Computed values

| compound | symmetry | system | functional | remark | principal value of A(⁶⁹Ga) closest to zero [MHz] | intermediate-magnitude principal value of the ⁶⁹Ga hyperfine tensor [MHz] | principal value of A(⁶⁹Ga) with the greatest magnitude [MHz] |
|---|---|---|---|---|---|---|---|
| wurtzite GaN | P6_3mc | As-on-N substitution neighboring a Mg-on-Ga substitution (As_N–Mg_Ga), charge 0, spin 1/2, about C3v symmetry, nucleus: Ga with 4 N at 1.93 to 2.00 Å, 4.88 Å from the atom with the most spin, mean of 3 alike | DFT-HSE06 | the isotropic part lacks core polarization | 2.34 | -5.85 | -5.95 |